First-principles data

Crystal; Symmetry; System; Theory; Remark; Result
MgSc3In; Cmcm; (110) surface, 9.1 Å film; DFT-r2SCAN; -; surface energy γ 1.3 J m⁻²
Ta3Al2C; P4132, no. 213; Rh atom occupying an Al lattice site (RhAl), 1 in every 8 substituted; PBEsol0; doubtful; calculated maximum gap around the Fermi energy 0.625 eV
SrY2O4; Fd-3m; -; BLYP; -; E_form -3.7 eV per atom
Cs2PtCl2Br2; Pmm2, no. 25; neutral missing Br atom (VBr), 28-site supercell; DFT-PBEsol; -; "net μ_spin per cell 1 Bohr magnetons; highest spin magnetic moment among all atomic sites 0.490 Bohr magnetons"
MgZr2Sn; I4/mmm, no. 139; (100) surface plane, 8.6 Å thick; WC; doubtful: it includes the strain energy of another functional's geometry; surface energy γ 1.5 J m⁻²
Hf2Ti3CN4; I4mm; O substituting for N (site 2 of 4), 1 in 20; r2SCAN+D3(BJ); -; ΔE_sub -1.3 eV
Tb2B2C3; Cmmm, no. 65; -; DFT-HSE06; -; "near-Fermi-level density of states (DOS, window half-width ≈ 0.2 eV) 0.096 states/eV per atom; spin polarization near EF -35.66 %; highest spin magnetic moment among all atomic sites 5.988 Bohr magnetons"
FeSi; Pm-3m; -; DFT-r2SCAN; -; "near-Fermi-level density of states (DOS, window half-width ≈ 0.2 eV) 0.316 states/eV per atom; mean Fermi velocity ⟨vF⟩ 1.737 10⁵ m/s"
HfZr2TiN4; C2/m, no. 12; (010) surface plane, 6.3 Å thick; PET-MAD-S 1.6 (machine-learned potential); -; surface energy γ 2.8 J m⁻²
TiCoSi; Pnma; -; PET-OMat-S (machine-learned potential); -; E_form -0.8 eV per atom
Na3LiPo4Se4S4; C222, no. 21; -; PET-MAD-S 1.6 (machine-learned potential); -; K0 46 GPa
NbV2; Fd-3m; neutral H interstitial, 24-atom cell; vdW-DF-cx; -; near-Fermi-level density of states (DOS, window half-width ≈ 0.4 eV) 1.199 states/eV per atom
Mo4Cr5; I4/mmm; neutral Mo vacancy, 27-atom cell; DFT-r2SCAN; -; near-Fermi-level density of states (DOS, window half-width ≈ 0.4 eV) 0.752 states/eV per atom
MoCr2; Fd-3m, no. 227; vanadium atom occupying a Cr lattice site, 1 in every 16 substituted; DFT-PBEsol; -; ΔE_sub -0.1 eV
TiPdNiGa; F-43m, no. 216; (110) surface plane, 8.5 Å thick; MVS; -; work function Φ 4.3 eV
BaAu2ZnIn; I-4m2, no. 119; (100) surface plane, 9.0 Å thick; DFT-r2SCAN; -; near-Fermi-level density of states (DOS, window half-width ≈ 0.2 eV) 0.459 states/eV per atom